Computed values

According to PBEsol on HSE06 geometries, the Si self-interstitial in β-Si₃N₄ (charge +3, spin 1/2, about Cs symmetry, nucleus: Si with 3 N at 1.74 to 1.93 Å and 1 Si at 2.46 Å, part of the defect and with the most spin) (remark: the isotropic part lacks core polarization) has an isotropic ²⁹Si hyperfine parameter A_iso of -1286 MHz and a ²⁹Si dipolar hyperfine coupling T (A∥ = a_iso + 2T) of -43.2 MHz.
According to PBEsol on HSE06 geometries, interstitial Ta in diamond cubic Si (Fd-3m) (charge 0, spin 1/2, about C3v symmetry, nucleus: Si with 4 Si at 2.35 to 2.36 Å, 6.09 Å from the atom with the most spin, mean of 6 alike) (remark: sensitive to the k-mesh; the isotropic part lacks core polarization) has an isotropic ²⁹Si hyperfine parameter A_iso of -6.82 MHz and a ²⁹Si dipolar hyperfine coupling T (A∥ = a_iso + 2T) of -0.57 MHz.
According to r²SCAN on HSE06 geometries, a complex of Cl substituting for C and an O interstitial in 4H-SiC (4H polytype, charge 0, spin 1/2, on the quasi-cubic site of C, about Cs symmetry, nucleus: Si with 4 C at 1.87 to 1.90 Å and 1 Si at 2.59 Å, 2.59 Å from the atom with the most spin, mean of 2 alike) (remark: rough, as it's sensitive to the k-mesh; the isotropic part lacks core polarization) has an isotropic ²⁹Si hyperfine parameter A_iso of -17.9 MHz and a ²⁹Si dipolar hyperfine coupling T (A∥ = a_iso + 2T) of -1.48 MHz.
According to HSE06, P substituting for Si in α-quartz SiO₂ (P3₂21, No. 154) (charge 0, spin 1/2, about C2 symmetry, nucleus: Si with 4 O at 1.61 Å, 4.63 Å from the atom with the most spin) (remark: this charge is never the stable one; the isotropic part lacks core polarization) has an isotropic ²⁹Si hyperfine parameter A_iso of -0.11 MHz and a ²⁹Si dipolar hyperfine coupling T (A∥ = a_iso + 2T) of -0.21 MHz.